Crystal	System	Method	Remark	Result
clean TiN(100)	reaction Mo(CO)6 → Mo(CO)5* + CO* at a full inhibitor layer of 1-hexyne (bound by BuCCH → C6H9* + ½ H2; 5.6 per nm²), 1.78 nm² supercell, gas pressure 10 Pa	transition-state theory on r²SCAN+rVV10	not checked against measurements; from a constrained structure, not a true saddle; its electronic state is in doubt; the final products' energy is unknown; the inhibitors move aside, over an unknown barrier; with estimated vibrations	log10(net TOF / s⁻¹) at 150 °C, without competing reactions -45.0; log10(net TOF / s⁻¹) at 250 °C, without competing reactions -36.8; log10(net TOF / s⁻¹) at 350 °C, without competing reactions -31.2
amorphous Si3N4 with 4.3 NH2 and 4.3 NH per 100 Å² of surface	reaction [C6H5O]* + MoCl5 → Cl* + [C6H5O]MoCl4 at a full inhibitor layer of phenol (bound by phenol → C6H5O* + H*; 1.7 per nm²), less one molecule per cell,, surface cell area 1.16 nm²	optB88-vdW//r²SCAN+rVV10	not checked against measurements; from a constrained structure, not a true saddle; its edge-sharing tetrahedra may be unusually reactive; one patch of a glass that a learned potential made; the slab has a lower form	ETS relative to the separated reactants 0.59 eV
a-HfO2 (6.7 OH/nm²)	H2O adsorbed on a full inhibitor layer of octylphosphonic acid (bound by OctPO3H2 + OH* → PC8H17O3* + H* + H2O; 5.0 per nm²), 1.19 nm² supercell, gas pressure 10 Pa	transition-state theory on ωB97M-V//r²SCAN+rVV10	r2SCAN+rVV10 missed its lab check on layers' densities and losses; one patch of a glass that a learned potential made	log10(equilibrium coverage) of the molecularly adsorbed species at 250 °C, as a fraction of sites and with reactions neglected -10.1
a-SiO2 (4.1 OH/nm²)	reaction CoCp(CO)2 → Co(C5H5)(CO)* + CO (CoCp(CO)2 = dicarbonyl(cyclopentadienyl)cobalt) at a full inhibitor layer of bis(dimethylamino)dimethylsilane (bound by SiMe2(NMe2)2 + H* → SiC4H12N* + C2H7N; 2.1 per nm²), less one molecule per cell,, 1.45 nm² supercell, gas pressure 10 Pa	transition-state theory on rev-vdW-DF2//r²SCAN+rVV10	not checked against measurements; one patch of a glass that a learned potential made; the reference layer relaxed to a lower form; the slab has a lower form; with estimated vibrations	log10[k(250 °C)/s⁻¹] for the adsorbed precursor state reacting -7.9
clean NiAl(110)	reaction Hf(NEtMe)4 → Hf(NEtMe)3* + NEtMe* (Hf(NEtMe)4 = tetrakis(ethylmethylamido)hafnium), surface cell area 0.92 nm²	RPBE//r²SCAN+rVV10	r2SCAN+rVV10 missed its lab check on barriers; crowded by its periodic images	ETS − EIS, with the adsorbed state as initial state (IS) 0.73 eV; ETS relative to the separated reactants 1.82 eV
bare RuO2(110)	HfCl4 adsorbed, 1.18 nm² cell	r²SCAN+rVV10	r2SCAN+rVV10's magnetism here may be an artefact	change in surface dipole moment per simulation cell upon adsorption (positive when its positive end faces outward) -0.79 e Å; adsorption-induced change in work function, ΔW 1.24 eV; ZPE correction to the adsorption energy 0.03 eV; harmonic entropy change of adsorption, ΔS_ads(250 °C, 1 bar) -189 J/(mol K)
clean Ru(0001) surface	bis(N,N'-diisopropylacetamidinato)cobalt adsorbed, surface cell area 1.57 nm²	transition-state theory on rev-vdW-DF2//r²SCAN+rVV10	this method missed its lab check on desorption; the adsorbed molecule has a nearly broken bond	Arrhenius desorption activation energy of the intact molecule at 250 °C 4.10 eV; log10(k_des/s⁻¹) for molecular desorption at 150 °C -22.7; log10(k_des/s⁻¹) for molecular desorption at 250 °C -13.3; log10(k_des/s⁻¹) for molecular desorption at 350 °C -7.0; log10(k_des/s⁻¹) for molecular desorption at 450 °C -2.5
wurtzite-phase ZnO(0001) hydroxylated to a coverage of 5.6 bridge-bonded OH per nm²	bis(ethylcyclopentadienyl)ruthenium adsorbed on a full inhibitor layer of (dimethylamino)trimethylsilane (bound by SiMe3(NMe2) + H* → SiC3H9* + C2H7N; 2.8 per nm²), 1.44 nm² supercell, gas pressure 10 Pa	transition-state theory on HSE06-D3(BJ)//r²SCAN+rVV10	not checked against measurements; the polar slab has an unscreened field; with estimated vibrations	log10(equilibrium coverage) of the molecularly adsorbed species at 250 °C, as a fraction of sites and with reactions neglected -9.9
silicon (100) surface, 2×1 dimer reconstruction, with one hydrogen atom on each dimer atom	reaction Si-H* + MoOCl4 → Si-Cl* + MoHOCl3, 1.18 nm² supercell, gas pressure 10 Pa	transition-state theory on HSE06-D3(BJ)//r²SCAN+rVV10	r2SCAN+rVV10 missed its lab check on sticking probabilities; an electron probably moves on adsorption; its electronic state is in doubt	log10(net TOF / s⁻¹) at 150 °C, without competing reactions 0.3; log10(net TOF / s⁻¹) at 250 °C, without competing reactions 0.2; log10(net TOF / s⁻¹) at 350 °C, without competing reactions 0.1; log10(net TOF / s⁻¹) at 450 °C, without competing reactions 0.0
O-precovered Mo(110) (θ = 0.5 ML, threefold hollows, 2×1 structure)	reaction MoCl5 → MoCl4* + Cl* at a full inhibitor layer of butanethiol (bound by BuSH → C4H9S* + ½ H2; 5.0 per nm²), surface cell area 1.82 nm²	r²SCAN+rVV10	not checked against measurements; includes a rearrangement of the surface	energy change of reaction from isolated reactants to adsorbed products -0.86 eV
clean W(110) surface	reaction [C3H5O]* + MoCl5 → Cl* + [C3H5O]MoCl4 at a full inhibitor layer of acetone (bound by acetone → C3H5O* + ½ H2; 4.7 per nm²), 1.48 nm² supercell, gas pressure 10 Pa	transition-state theory on r²SCAN+rVV10	not checked against measurements; each molecule is taken to wait as the bound ion; from a constrained structure, not a true saddle; the adsorbed precursor is ionized, so this holds only at about one per cell; the top may be a constrained point on the way into the layer; with estimated vibrations	log10(net TOF / s⁻¹) at 250 °C, without competing reactions 0.3; log10(net TOF / s⁻¹) at 400 °C, without competing reactions 2.8; log10(net TOF / s⁻¹) at 550 °C, without competing reactions 2.9
germanium (100) surface, 2×1 dimer reconstruction, with one hydrogen atom on each dimer atom	reaction B2H6 → B2H5* + H* (with further changes of bonds), surface cell area 1.28 nm²	rev-vdW-DF2//r²SCAN+rVV10	r2SCAN+rVV10 missed its lab check on barriers; a lower path may exist	ETS − EIS, with the adsorbed state as initial state (IS) 2.59 eV; ETS relative to the separated reactants 2.39 eV
bare Cu(111)	RuO4 adsorbed on a full inhibitor layer of butyltrihydroxysilane (bound by Si(nBu)(OH)3 → SiC4H11O3* + ½ H2; 5.4 per nm²), 1.48 nm² cell	transition-state theory on rev-vdW-DF2//r²SCAN+rVV10	not checked against measurements; the reference layer relaxed to a lower form; with estimated vibrations	Arrhenius desorption activation energy of the intact molecule at 250 °C 0.26 eV; log10(k_des/s⁻¹) for molecular desorption at 150 °C 12.3; log10(k_des/s⁻¹) for molecular desorption at 250 °C 12.9
amorphous Si2N2O with 1.7 NH2, 3.4 OH and 3.4 NH per nm²	reaction N-H* + MoCl5 → N-MoCl4* + HCl, 1.18 nm² cell, gas at 10 Pa	transition-state theory on r²SCAN+rVV10	this method missed its lab check on sticking probabilities; includes a surface proton's move; its edge-sharing tetrahedra may be unusually reactive; one patch of a glass that a learned potential made; the adsorbed by-product has given its proton to another atom; the slab has a lower form; with estimated vibrations	log10(net TOF / s⁻¹) at 150 °C, without competing reactions 3.0; log10(net TOF / s⁻¹) at 250 °C, without competing reactions 3.5; log10(net TOF / s⁻¹) at 350 °C, without competing reactions 2.7; log10(net TOF / s⁻¹) at 450 °C, without competing reactions 2.1
clean Rh(111) surface	reaction C4H9S* → C4H8 + SH* at a full inhibitor layer of butanethiol (bound by BuSH → C4H9S* + ½ H2; 7.0 per nm²), surface cell area 0.99 nm²	optB88-vdW//r²SCAN+rVV10	r2SCAN+rVV10 missed its lab check on layers' densities and losses; its electronic state is in doubt; r2SCAN+rVV10's magnetism here may be an artefact	reaction energy before product desorption 0.59 eV; ΔEr (gaseous product desorbed) 1.15 eV; E_des of the gaseous product 0.56 eV
amorphous WO3 with 4.1 OH per nm² (a model of tungsten's native oxide), carrying the product of Mo(PhEt)2 → Mo(PhEt)* + PhEt	H2 adsorbed, surface cell area 1.46 nm²	transition-state theory on HSE06-D3(BJ)//r²SCAN+rVV10	not checked against measurements; one patch of a glass that a learned potential made; the precursor's own reaction is doubtful	Arrhenius desorption activation energy of the intact molecule at 250 °C 0.04 eV; log10(k_des/s⁻¹) for molecular desorption at 150 °C 12.7; log10(k_des/s⁻¹) for molecular desorption at 250 °C 12.8; log10(k_des/s⁻¹) for molecular desorption at 350 °C 12.8; log10(k_des/s⁻¹) for molecular desorption at 450 °C 12.8